## Al-terminated L12 Al3Sc(100) with one adsorbed Cl atom per cell, 134 Å² surface cell
LAK + Boltzmann transport results
remark: the same calculation in r2SCAN missed its lab check on pure metals
complement of the specularity parameter, 1 - p (0 for specular scattering): 0.150
slope of film resistivity versus inverse thickness per surface, thick-film limit: 4.03 μΩ cm nm
cross section for diffuse scattering per defect: 17.6 Å²
excess ρ·t over the clean surface for a normalized defect density of 1 nm⁻²: 4.73 μΩ cm nm

## fcc Rh(111) surface with one Ti adatom per surface cell, 100 Å² surface cell
LAK + Boltzmann transport results
remark: the same calculation in r2SCAN missed its lab check
complement of the specularity parameter, 1 - p (0 for specular scattering): 0.813
slope of film resistivity versus inverse thickness per surface, thick-film limit: 4.21 μΩ cm nm
cross section for diffuse scattering per defect: 15.9 Å²
excess ρ·t over the clean surface for a normalized defect density of 1 nm⁻²: 0.82 μΩ cm nm

## PtSi(010) (MnP type) + 0.5 ML self-adatoms (random lattice sites), mean of 2 samples, 134 Å² surface cell
r2SCAN + Boltzmann transport results
remark: this method missed its lab check on pure metals
complement of the specularity parameter, 1 - p (0 for specular scattering): 0.860
(ρ_film − ρ0)·t/2 for a thick film with two identical surfaces, averaged over current directions: 25.04 μΩ cm nm
resistivity increase due to surface scattering times film thickness, per surface, for thick films carrying current along [100]: 24.12 μΩ cm nm
resistivity increase due to surface scattering times film thickness, per surface, for thick films carrying current along [001]: 25.97 μΩ cm nm

## fcc Cu(111) roughened by a two-layer-high mound of about one monolayer of its own atoms, 89 Å² surface cell
PBEsol + Boltzmann transport results
remark: the same calculation in r2SCAN missed its lab check
complement of the specularity parameter, 1 - p (0 for specular scattering): 0.821
slope of film resistivity versus inverse thickness per surface, thick-film limit: 9.48 μΩ cm nm

## fcc Ag(111) with 4.3 O atoms per nm², deposited at random and annealed, mean of 2 samples, 117 Å² surface cell
r2SCAN + Boltzmann transport results
remark: this method missed its lab check; some of the deposited atoms didn't stay
complement of the specularity parameter, 1 - p (0 for specular scattering): 0.694
slope of film resistivity versus inverse thickness per surface, thick-film limit: 10.67 μΩ cm nm

## hexagonal close-packed Ru(0001) with one H adsorbate per cell, 101 Å² surface cell
PBEsol + Boltzmann transport results
remark: the same calculation in r2SCAN missed its lab check
complement of the specularity parameter, 1 - p (0 for specular scattering): 0.105
slope of film resistivity versus inverse thickness per surface, thick-film limit: 0.76 μΩ cm nm
cross section for diffuse scattering per defect: 7.2 Å²
excess ρ·t over the clean surface for a normalized defect density of 1 nm⁻²: 0.52 μΩ cm nm

## C54 TiSi2(001) with one adsorbed Ti atom per cell, 157 Å² surface cell, with a the shortest axis and c the longest
r2SCAN + Boltzmann transport results
remark: this method missed its lab check on pure metals; the bare face reconstructs in this cell; includes a change of the whole surface's reconstruction
complement of the specularity parameter, 1 - p (0 for specular scattering): 0.760
(ρ_film − ρ0)·t/2 for a thick film with two identical surfaces, averaged over current directions: 12.49 μΩ cm nm
resistivity increase due to surface scattering times film thickness, per surface, for thick films carrying current along [100]: 13.67 μΩ cm nm
resistivity increase due to surface scattering times film thickness, per surface, for thick films carrying current along [010]: 11.30 μΩ cm nm
cross section for diffuse scattering per defect: 78.2 Å²
excess ρ·t over the clean surface for a normalized defect density of 1 nm⁻²: 12.85 μΩ cm nm

## bcc Mo(100) with one surface Mo vacancy per cell, 159 Å² surface cell
LAK + Boltzmann transport results
remark: the same calculation in r2SCAN missed its lab check; the bare face reconstructs in this cell
complement of the specularity parameter, 1 - p (0 for specular scattering): 0.740
slope of film resistivity versus inverse thickness per surface, thick-film limit: 9.95 μΩ cm nm
cross section for diffuse scattering per defect: 17.0 Å²
excess ρ·t over the clean surface for a normalized defect density of 1 nm⁻²: 2.28 μΩ cm nm

## Al-terminated C15 Al2Ca(100) with a flat, clean surface, primitive surface cell
r2SCAN + Boltzmann transport results
remark: this method missed its lab check on pure metals
complement of the specularity parameter, 1 - p (0 for specular scattering): 0.470
(ρ_film − ρ0)·t/2 for a thick film with two identical surfaces, averaged over current directions: 11.16 μΩ cm nm
Δρ·t per surface in the large-thickness limit (current along the higher-conductivity of two perpendicular in-plane axes): 6.16 μΩ cm nm
product of film thickness and surface-induced resistivity increase per surface (thick film, current along the more resistive of two orthogonal in-plane directions): 16.17 μΩ cm nm
diffuse scattering fraction 1 - p before relaxation (0 for specular scattering): 0.484
surface-scattering contribution to the resistivity–thickness product per surface, thick-film limit, for fully diffuse scattering (p = 0): 23.75 μΩ cm nm

## D022 Al3Ti(112) with one adsorbed Cl atom per cell, 110 Å² surface cell
r2SCAN + Boltzmann transport results
remark: this method missed its lab check on pure metals
complement of the specularity parameter, 1 - p (0 for specular scattering): 0.874
(ρ_film − ρ0)·t/2 for a thick film with two identical surfaces, averaged over current directions: 22.08 μΩ cm nm
resistivity increase due to surface scattering times film thickness, per surface, for thick films carrying current along [11-1]: 25.97 μΩ cm nm
resistivity increase due to surface scattering times film thickness, per surface, for thick films carrying current along [1-10]: 18.18 μΩ cm nm
cross section for diffuse scattering per defect: 20.4 Å²
excess ρ·t over the clean surface for a normalized defect density of 1 nm⁻²: 5.15 μΩ cm nm

## fcc Al(111) with 8.1 × 10¹⁴ C atoms/cm², randomly deposited and annealed, mean of 2 samples, 111 Å² surface cell
r2SCAN + Boltzmann transport results
remark: this method missed its lab check
complement of the specularity parameter, 1 - p (0 for specular scattering): 0.915
slope of film resistivity versus inverse thickness per surface, thick-film limit: 8.67 μΩ cm nm

## step-free, uncovered RuAl(110) surface (CsCl prototype), 101 Å² surface cell
r2SCAN + Boltzmann transport results
remark: this method missed its lab check on pure metals
complement of the specularity parameter, 1 - p (0 for specular scattering): 0.411
(ρ_film − ρ0)·t/2 for a thick film with two identical surfaces, averaged over current directions: 4.49 μΩ cm nm
resistivity increase due to surface scattering times film thickness, per surface, for thick films carrying current along [001]: 0.49 μΩ cm nm
resistivity increase due to surface scattering times film thickness, per surface, for thick films carrying current along [1-10]: 8.48 μΩ cm nm
diffuse scattering fraction 1 - p before relaxation (0 for specular scattering): 0.412
surface-scattering contribution to the resistivity–thickness product per surface, thick-film limit, for fully diffuse scattering (p = 0): 10.91 μΩ cm nm